At the PBEsol level, a Zr substitutional on Au (Zr_Au) in tetragonal Pd2Au [#139] (1 in every 9 substituted) shows a D(E) averaged from about 0.4 eV below to about 0.4 eV above E_F of 0.994 states/eV per atom. At the PBEsol level, Cu3NiTe4 [P-43m] shows a K_0 of 33 GPa. At the r2SCAN level, hexagonal Hf3In [#194] shows a K_0 of 113 GPa. According to r2SCAN, monoclinic TaVPt2 [#12] has an average nearest-neighbor distance around V (CN = 12) of 2.767 angstrom and an average nearest-neighbor distance around Ta (CN = 12) of 2.793 angstrom. According to r2SCAN, a Mo substitutional on W (Mo_W) in tetragonal V3W [#123] (1 in every 8 substituted) has a substitutional energy of -0.1 eV. At the HSE06 level, the (0001) surface of TaCo3 [P63/mmc] (8.2 Å film) shows a magnetic moment per atom of 0.6 Bohr magnetons per atom. At the PBEsol level, the orthorhombic BaAu2GeTe4(0 1 0) surface [#23] (7.9 Å thick layer) shows an ionization potential (IP) of 5.1 eV. According to r2SCAN, a S substitutional on P (S_P) (site 4 of 5) in orthorhombic ordered NbAs0.125P0.875 [#38] (1 in every 14 substituted) has a cell length a of 3.344 angstrom, a b-axis length of 6.723 angstrom, a lattice parameter c of 22.97 angstrom, a doped-site bond distance d_avg, averaged over the 6 nearest neighbours of 2.541 angstrom and a volume change per atom of -0.189 %. According to vdW-DF2, As substituting for Te in WMo2S5Te [P3m1] (1 in 7) (remark: doubtful: the moment doesn't fit the electron count, so bands are partly filled on this k-mesh) has a net spin magnetisation per cell of 0.566 μ_B and a largest local spin magnetic moment μ_spin of 0.038 μ_B. According to MACE-MPA-0 (machine-learned potential), Ti2AgCu3 [P3m1] has an elastic constant C44 of 29.01 GPa and a Poisson's ratio ν_H in the Hill approximation of 0.417. At the HSEsol level, neutral Ir on the Al site (Ir_Al) in tetragonal Zr2Ir2NiCuAl2 [#115] (32-site supercell) shows a D(E) averaged from about 0.4 eV below to about 0.4 eV above E_F of 0.436 states/eV per atom. According to HSE12s, a slab model of the (110) surface of CaSc4Pd5 (~9 Å thick, indexed on the ordered crystal's axes, outermost Ca replaced by Sr) has a work function of 3.2 eV. According to r2SCAN+D3(BJ), a sheet of Tl2O2ClBr [Pmm2] (3 layers) has a cleavage energy of 0.2 J m-2. According to r2SCAN, a neutral interstitial H atom (H_i) in monoclinic SrZnB2O5 [#5] (27-site supercell) has a maximum host-atom displacement Δr_max of 1.311 angstrom. According to MACE-MPA-0 (machine-learned potential), H substituting for O (site 1 of 3) in Mg5ZnO6 [R32] (1 in 24) has a substitutional energy of 5.3 eV. According to mBEEF, tetragonal YGe2TaO8 [#82] has a calculated widest band gap in the vicinity of the Fermi level of 3.872 eV and a calculated occupied-unoccupied gap of 3.872 eV. At the PET-MAD-S 1.6 (machine-learned potential) level, a Cd substitutional on Sb (Cd_Sb) (5-fold site) in orthorhombic Sr2Rh4BiSb3 [#21] (1 in every 9 substituted) shows a substitutional energy of 1.2 eV. According to r2SCAN+SOC, the tetragonal LaRuIrP2(1 0 0) surface [#129] (4.2 Å thick layer) (remark: doubtful: it includes the strain energy of another functional's geometry) has a surface energy σ of 1.5 J m-2. At the PBEsol level, the alpha-cesium perrhenate(0 0 1) surface (11.0 Å thick layer) shows a CBM depth below vacuum of 3.4 eV. At the LDA level, a sheet of alpha-TiCl3 [R-3] (1 layer) shows a D(E) averaged from about 0.2 eV below to about 0.2 eV above E_F of 0.674 states/eV per atom, a spin polarization near the Fermi level of 99.01 % and a largest local spin magnetic moment μ_spin of 0.900 μ_B. At the MACE-MPA-0 (machine-learned potential) level, orthorhombic SrTaNO2 [#46] shows a formation energy per atom of -2.5 eV per atom. According to r2SCAN, a neutral Co-on-Hf antisite in HfCo4Al3 [P4/mmm] (32-atom cell) has a D(E) averaged from about 0.4 eV below to about 0.4 eV above E_F of 0.423 states/eV per atom, a spin polarization near the Fermi level of 26.40 %, a net spin magnetisation per cell of 10.13 μ_B and a largest local spin magnetic moment μ_spin of 2.198 μ_B. According to HSE06, a P substitutional on Si (P_Si) (next to 2 Ge and 2 Si) in monoclinic Sn5Ge3Si4 [#6] (1 in every 8 substituted) has a substitutional energy of 0.5 eV. According to HSE06, trigonal SrRhO6At [#149] has a calculated lowest direct bandgap of 2.193 eV.